DFT results

r2SCAN run on Mn6In2C3 in P42/m finished: mean surface energy of the equilibrium shape = 1.22 J/m², share of the equilibrium shape on its main form of face = 44 %, flatness of the equilibrium shape = 1, elongation of the equilibrium shape = 1.31, sphericity of the equilibrium shape = 0.91, formation energy of a 5 nm particle = 0.100 eV per atom
r2SCAN run on Zn2In2N3 in P-3m1 finished: mean surface energy of the equilibrium shape = 0.81 J/m², share of the equilibrium shape on its main form of face = 44 %, flatness of the equilibrium shape = 1.32, elongation of the equilibrium shape = 1, sphericity of the equilibrium shape = 0.85, formation energy of a 5 nm particle = 0.098 eV per atom
r2SCAN run on LiAl7O2N6 in P2/m finished: mean surface energy of the equilibrium shape = 1.16 J/m², share of the equilibrium shape on its main form of face = 66 %, flatness of the equilibrium shape = 4.09, elongation of the equilibrium shape = 1.08, sphericity of the equilibrium shape = 0.65, formation energy of a 5 nm particle = -1.810 eV per atom
r2SCAN+rVV10 run on FeSe2 in P21/c finished: mean surface energy of the equilibrium shape = 1.24 J/m², share of the equilibrium shape on its main form of face = 21 %, flatness of the equilibrium shape = 1.09, elongation of the equilibrium shape = 1.03, formation energy of a 5 nm particle = -0.153 eV per atom
r2SCAN run on CaN8 in Im-3m (remark: with most of the surface rearranged) finished: mean surface energy of the equilibrium shape = 0.18 J/m², share of the equilibrium shape on its main form of face = 100 %, flatness of the equilibrium shape = 1, elongation of the equilibrium shape = 1, sphericity of the equilibrium shape = 0.90, formation energy of a 5 nm particle = -0.159 eV per atom
r2SCAN run on Ti4MoN4 in I4/m, face: (0 0 1) finished: mean surface energy of the equilibrium shape = 1.77 J/m², share of the equilibrium shape on its main form of face = 66 %, flatness of the equilibrium shape = 1.01, elongation of the equilibrium shape = 1, sphericity of the equilibrium shape = 0.81, formation energy of a 5 nm particle = -1.458 eV per atom
r2SCAN run on KHf3TiN5 in R3m finished: mean surface energy of the equilibrium shape = 1.00 J/m², share of the equilibrium shape on its main form of face = 57 %, flatness of the equilibrium shape = 2.19, elongation of the equilibrium shape = 1, sphericity of the equilibrium shape = 0.76, formation energy of a 5 nm particle = -1.573 eV per atom
r2SCAN run on SrH2Te2O8 in P21/c (remark: with most of the surface rearranged) finished: mean surface energy of the equilibrium shape = 0.54 J/m², share of the equilibrium shape on its main form of face = 40 %, flatness of the equilibrium shape = 1.39, elongation of the equilibrium shape = 1.56, sphericity of the equilibrium shape = 0.87, formation energy of a 5 nm particle = -1.388 eV per atom
r2SCAN run on Ti29N30 in P3m1, face: (0 1 15) finished: mean surface energy of the equilibrium shape = 0.74 J/m², share of the equilibrium shape on its main form of face = 75 %, flatness of the equilibrium shape = 6.41, elongation of the equilibrium shape = 1, sphericity of the equilibrium shape = 0.53, formation energy of a 5 nm particle = -1.785 eV per atom
r2SCAN run on CHA-type SiO2 finished: mean surface energy of the equilibrium shape = 0.91 J/m², share of the equilibrium shape on its main form of face = 41 %, flatness of the equilibrium shape = 1.44, elongation of the equilibrium shape = 1, sphericity of the equilibrium shape = 0.90, formation energy of a 5 nm particle = -2.833 eV per atom; vs measured: SiO2 (phase not stated): mean surface energy 0.2577 J/m² (powder, filler surface in air, sum of dispersion and polar components, gravimetric wetting measurement)
r2SCAN run on CsKCuPO4 in P212121 (remark: with most of the surface rearranged) finished: mean surface energy of the equilibrium shape = 0.24 J/m², share of the equilibrium shape on its main form of face = 56 %, flatness of the equilibrium shape = 1.04, elongation of the equilibrium shape = 1.22, sphericity of the equilibrium shape = 0.84, formation energy of a 5 nm particle = -1.981 eV per atom
r2SCAN run on KMgAl3TiSi2O12 in C2 finished: mean surface energy of the equilibrium shape = 0.66 J/m², share of the equilibrium shape on its main form of face = 69 %
r2SCAN run on YZr2N5 in P4/mmm finished: mean surface energy of the equilibrium shape = 0.86 J/m², share of the equilibrium shape on its main form of face = 38 %, flatness of the equilibrium shape = 1.54, elongation of the equilibrium shape = 1, sphericity of the equilibrium shape = 0.84, formation energy of a 5 nm particle = -1.200 eV per atom
r2SCAN run on La3Mg3HfTaO12 in Ia-3 (remark: with most of the surface rearranged) finished: mean surface energy of the equilibrium shape = 1.42 J/m², share of the equilibrium shape on its main form of face = 48 %, flatness of the equilibrium shape = 1, elongation of the equilibrium shape = 1, sphericity of the equilibrium shape = 0.96, formation energy of a 5 nm particle = -3.318 eV per atom
r2SCAN run on CoIr3Ga2Al2 in Pn-3m finished: mean surface energy of the equilibrium shape = 1.69 J/m², flatness of the equilibrium shape = 1, elongation of the equilibrium shape = 1, sphericity of the equilibrium shape = 0.91, formation energy of a 5 nm particle = -0.455 eV per atom
r2SCAN run on InHf2GeTe2 in P63/mmc, face: (0 0 1) finished: mean surface energy of the equilibrium shape = 0.36 J/m², share of the equilibrium shape on its main form of face = 63 %, flatness of the equilibrium shape = 3.23, elongation of the equilibrium shape = 1, share of the equilibrium shape on {001} = 63 %
r2SCAN+rVV10 run on Ta2Pt3Se4S4 in Pbam finished: mean surface energy of the equilibrium shape = 0.50 J/m², share of the equilibrium shape on its main form of face = 68 %, flatness of the equilibrium shape = 1.16, elongation of the equilibrium shape = 3.34, sphericity of the equilibrium shape = 0.75, formation energy of a 5 nm particle = -0.705 eV per atom
r2SCAN run on NaLa3O5 in R-3m finished: mean surface energy of the equilibrium shape = 0.60 J/m², share of the equilibrium shape on its main form of face = 60 %, flatness of the equilibrium shape = 1.78, elongation of the equilibrium shape = 1, sphericity of the equilibrium shape = 0.80, formation energy of a 5 nm particle = -3.207 eV per atom
r2SCAN+rVV10 run on Cs2Li2Ba2MgF10 in I4/mmm finished: mean surface energy of the equilibrium shape = 0.40 J/m², share of the equilibrium shape on its main form of face = 56 %, flatness of the equilibrium shape = 2.68, elongation of the equilibrium shape = 1, sphericity of the equilibrium shape = 0.79, formation energy of a 5 nm particle = -3.564 eV per atom
r2SCAN run on CsCa2Nb3O10 in P21/c finished: mean surface energy of the equilibrium shape = 0.49 J/m², share of the equilibrium shape on its main form of face = 62 %, flatness of the equilibrium shape = 3.19, elongation of the equilibrium shape = 1.01, sphericity of the equilibrium shape = 0.71, formation energy of a 5 nm particle = -2.987 eV per atom
r2SCAN run on Ta3W13SnSb in I4mm finished: mean surface energy of the equilibrium shape = 0.85 J/m², share of the equilibrium shape on its main form of face = 79 %, flatness of the equilibrium shape = 7.08, elongation of the equilibrium shape = 1, sphericity of the equilibrium shape = 0.52, formation energy of a 5 nm particle = 0.220 eV per atom
r2SCAN+rVV10 run on TeO2 in I41/a (remark: with most of the surface rearranged) finished: mean surface energy of the equilibrium shape = 0.40 J/m², share of the equilibrium shape on its main form of face = 81 %, flatness of the equilibrium shape = 1, elongation of the equilibrium shape = 1.19, sphericity of the equilibrium shape = 0.89, formation energy of a 5 nm particle = -1.029 eV per atom
r2SCAN+rVV10 run on Rb2Ba3RhTa3O13 in Cmcm finished: mean surface energy of the equilibrium shape = 0.60 J/m², share of the equilibrium shape on its main form of face = 70 %, flatness of the equilibrium shape = 4.22, elongation of the equilibrium shape = 1.01, sphericity of the equilibrium shape = 0.65, formation energy of a 5 nm particle = -2.834 eV per atom
r2SCAN+rVV10 run on MgIn2S4 in Fd-3m finished: mean surface energy of the equilibrium shape = 0.71 J/m², share of the equilibrium shape on its main form of face = 49 %, flatness of the equilibrium shape = 1, elongation of the equilibrium shape = 1, sphericity of the equilibrium shape = 0.97, formation energy of a 5 nm particle = -0.932 eV per atom
r2SCAN+rVV10 run on KTa6Ni30Cu6Te6 in Cmmm finished: mean surface energy of the equilibrium shape = 0.55 J/m², share of the equilibrium shape on its main form of face = 80 %, flatness of the equilibrium shape = 7.21, elongation of the equilibrium shape = 1, sphericity of the equilibrium shape = 0.51, formation energy of a 5 nm particle = -0.126 eV per atom
r2SCAN run on ScNb2N3 in C2/m finished: mean surface energy of the equilibrium shape = 1.38 J/m², flatness of the equilibrium shape = 1.01, elongation of the equilibrium shape = 1.03, sphericity of the equilibrium shape = 0.81, formation energy of a 5 nm particle = -1.411 eV per atom
r2SCAN run on CsCa3BiTi3Ta2O16 in P-1 finished: mean surface energy of the equilibrium shape = 0.56 J/m², share of the equilibrium shape on its main form of face = 65 %, flatness of the equilibrium shape = 3.5, elongation of the equilibrium shape = 1.03, sphericity of the equilibrium shape = 0.69, formation energy of a 5 nm particle = -3.011 eV per atom
r2SCAN run on Ir2TlAs2 in I4/mmm, face: (0 0 1) finished: mean surface energy of the equilibrium shape = 0.35 J/m², share of the equilibrium shape on its main form of face = 65 %, flatness of the equilibrium shape = 5.77, elongation of the equilibrium shape = 1, sphericity of the equilibrium shape = 0.58, formation energy of a 5 nm particle = -0.153 eV per atom
r2SCAN run on Hf5Hg2B8 in P-3m1 finished: mean surface energy of the equilibrium shape = 1.75 J/m², share of the equilibrium shape on its main form of face = 53 %, flatness of the equilibrium shape = 2.48, elongation of the equilibrium shape = 1, sphericity of the equilibrium shape = 0.81, formation energy of a 5 nm particle = -0.672 eV per atom
r2SCAN+rVV10 run on Cs4Mg3H10 in I4/mmm finished: mean surface energy of the equilibrium shape = 0.27 J/m², share of the equilibrium shape on its main form of face = 53 %, flatness of the equilibrium shape = 2.13, elongation of the equilibrium shape = 1, sphericity of the equilibrium shape = 0.80, formation energy of a 5 nm particle = -0.295 eV per atom
r2SCAN run on TaO2F in P4/mmm finished: mean surface energy of the equilibrium shape = 0.58 J/m², share of the equilibrium shape on its main form of face = 81 %, flatness of the equilibrium shape = 1, sphericity of the equilibrium shape = 0.76, formation energy of a 5 nm particle = -3.166 eV per atom
r2SCAN run on NiVO3 in Cmcm finished: mean surface energy of the equilibrium shape = 0.81 J/m², share of the equilibrium shape on its main form of face = 39 %, flatness of the equilibrium shape = 1.09, elongation of the equilibrium shape = 1.24, sphericity of the equilibrium shape = 0.92, formation energy of a 5 nm particle = -1.913 eV per atom